Calculations on CuZn2V2O8 (P-1) with r²SCAN+U+rVV10 yield a density of 4.55 g/cm³.

Calculations on the (11-1) facet of Hf7N8 (P-1) with DFT (r2SCAN) yield a work function of 2.52 eV.

Calculations on NbV2O6 (P1) with DFT (r2SCAN) yield a bulk modulus of 153 GPa.

Calculations on behoite (Be(OH)2) with hybrid DFT (HSE06) yield a calculated band gap of 7.48 eV.

Calculations on Ba3SrI8 (Pm) with DFT (r2SCAN) yield a formation energy of -2.05 eV per atom.

Calculations on the (110) facet of Fe3C-type Pt3Si with DFT (r2SCAN) yield a surface energy of 1.62 J/m².

With DD-r²SCANH with spin-orbit coupling, we obtain for Sr3Zr2O7 (Ccce) an excess of the least direct gap over the band gap by DD-r2SCANH of 0.04 eV.

With DFT (r2SCAN), we obtain for the (001) facet of Y4Ni2Zn3 (P2/m) (no spin) a surface energy of 1.15 J/m².

Calculations on Mn3Co4Al (Im-3m) with DFT (r2SCAN) yield a volume of 11.4 Å³ per atom.

With DFT (r2SCAN), we obtain for the (10-14) surface of alpha-Fe2O3 (R-3c) a surface energy of 1.43 J/m². As measured, Fe2O3 (R-3c) has a mean surface energy of 1.35 J/m² (300 K).

Calculations on the (011) facet of CdVO3 (Pnma) with DFT (r2SCAN) yield an ionization potential of 4.79 eV.

Calculations on K3AlH6 (P21/c) with hybrid DFT (HSE06) yield a calculated band gap of 4.04 eV.

With AFQMC on cohesion (with the RPA's size correction), we obtain for Sr3SnI2 (Immm) a cohesive energy by AFQMC of 3.191 eV per atom and a share of the cohesive energy that comes from correlation of 34 %.

Calculations on the (10-2) surface of δ-Y2S3 (P21/m) with r²SCAN+rVV10 yield a surface energy of 0.61 J/m².

Calculations on Bi2SeS2 (Pnma) with hybrid DFT (HSE06) yield a calculated least direct gap of 1.83 eV and a calculated band gap with spin-orbit coupling of 1.14 eV.

With DFT (r2SCAN), we obtain for Hf2TiN3 (P63mc) a volume of 10.9 Å³ per atom.

Calculations on the (21-30) facet of ScNi5 (P6/mmm) with DFT (r2SCAN) yield a work function of 4.06 eV.

With DFT (r2SCAN), we obtain for MnCoGa (I4mm) a net magnetic moment of 1.67 μB per atom.

Calculations on the (10-14) facet of SrCu2Ga (R-3m) with DFT (r2SCAN) yield a surface energy of 0.92 J/m².

Calculations on SeS7 (C2/c) with r²SCAN+rVV10 yield a volume of 25.6 Å³ per atom.

Calculations on Cs4V2O7 (C2/m) with r²SCAN+U yield a calculated least direct gap of 3.98 eV.

With DFT (r2SCAN), we obtain for SrCaSn2O6 (P4/mmm) a density of 5.81 g/cm³, an energy above competing phases of 106 meV/atom and a cohesive energy of 5.10 eV/atom.

With DFT (r2SCAN), we obtain for V3Mn4Al (Pmmm) (no spin) a formation energy of -0.10 eV per atom.

With r²SCAN+DMFT at 600 K with a fixed double counting, we obtain for Mn2FeIrP2 (Pmc21) a magnetic ions' share of the states at the poorer edge of the gap by DMFT, taken as 0 if there is no gap or a wide band sets it of 0.00 %.

Calculations on Al2Si2O7 (C2/c) with r²SCAN+rVV10 yield a lowest optical vibration at Γ of 129 cm⁻¹ and a highest vibration at Γ, with the longitudinal shift of 1184 cm⁻¹.

Calculations on Ti3Nb13 (Amm2) with DFT (r2SCAN) yield a volume of 17.9 Å³ per atom.

Calculations on NbFeB3 (Cmcm) with DFT (r2SCAN) yield a volume of 8.8 Å³ per atom.

Calculations on the (112) facet of Pd6Au5Ge (Immm) with DFT (r2SCAN) yield a surface energy of 1.36 J/m².

Calculations on LiMnO4 (P21/c) with r²SCAN+rVV10 yield a net magnetic moment of 0.00 μB per atom.

Calculations on CsNaCdS2 (I-4m2) with DFT (r2SCAN) yield a net magnetic moment of 0.00 μB per atom.

With r²SCANh, we obtain for NaCu2TaS4 (Ama2) a calculated band gap of 2.89 eV.

With r²SCAN+rVV10, we obtain for FeC6N2H6S2Cl2 (C2/c) a largest atomic moment of 3.44 μB, a magnetisation of 0.00 T and a lead of parallel spins over the best other order of -11 meV per magnetic atom.